Computed values

bare (10-10) β-Si3N4, surface N atom (bonded to 4 Si; 1.9 Å below the adsorbate-free surface's top heavy atom; one of 2 alike) beside reacted InMe3 (split into CH3In (on N) and 2 × CH3 (on Si)), coverage 0.76 per nm² by HSE06 ΔSCF on r2SCAN+rVV10 geometries (remark: its lab check passed, but had no case like this; other products may be lower) -> N 1s core-level binding energy (CLBE, from the surface's pre-adsorption vacuum level, aligned to one measured peak) 404.00 eV, XPS chemical shift of N 1s from the substrate component 0.42 eV
bare (100)-oriented copper surface, N atom (in H3N2; bonded to H and N, and to 2 Cu of the surface) of the adsorbed product of the step N2H4 → NHNH2* + H* (N2H4 dissociates at a bond to H), coverage 0.99 per nm² by RPBE ΔSCF on r2SCAN+rVV10 geometries (remark: the product may have lower forms) -> BE(N 1s) relative to the Fermi edge with single-line experimental calibration 398.74 eV
clean TiN(100) surface, surface N atom (bonded to 5 Ti, and to Si of the adsorbate; 0.3 Å above the adsorbate-free surface's top heavy atom) beside the adsorbed product of the step SiMe3(NHSiMe3) → SiMe3* + NHSiMe3*, coverage 0.86 per nm² by PBEsol ΔSCF on r2SCAN+rVV10 geometries (remark: its lab check passed, but had no case like this; the program warned about the relaxation's electronic state; the product may have lower forms) -> BE(N 1s) relative to the Fermi edge with single-line experimental calibration 397.73 eV, XPS chemical shift of N 1s from the substrate component 0.30 eV
α-cristobalite SiO2(101) with 2.4 OSiMe3 and 2.4 OH per nm², N atom (in a molecule with no bond to the surface; bonded to C and N; accepting an H bond from O) of intact adsorbed 1,2,4-triazole, coverage 0.61 per nm² by HSE06 ΔSCF on r2SCAN+rVV10 geometries (remark: its lab check passed, but had no case like this; one of several forms of this termination) -> N 1s core-level binding energy (CLBE, from the surface's pre-adsorption vacuum level, aligned to one measured peak) 404.94 eV
monoclinic HfO2(-111) fluorinated to 18.3 F atoms/nm², N atom (bonded to 2 C and Ta; N-C 1.45 to 1.46 Å, N-Ta 1.94 Å; one of 2 alike) of intact adsorbed Ta(NMe2)5, coverage 0.76 per nm² by PBEsol ΔSCF on r2SCAN+rVV10 geometries (remark: its lab check passed, but had no case like this; the surface is metastable, as it has a lower form; a bond of the surface opens) -> N 1s core-level binding energy (CLBE, from the surface's pre-adsorption vacuum level, aligned to one measured peak) 406.55 eV
bare Ge(100), with buckled dimers (p(2×2)), N atom (in C6H14N; bonded to 2 C, and to Ge of the surface) of the adsorbed product of the step SiH3(NiPr2) → SiH3* + NiPr2*, coverage 0.78 per nm² by r2SCAN ΔSCF on r2SCAN+rVV10 geometries (remark: its lab check passed, but had no case like this; the product may have lower forms) -> N 1s core-level binding energy (CLBE, from the surface's pre-adsorption vacuum level, aligned to one measured peak) 402.32 eV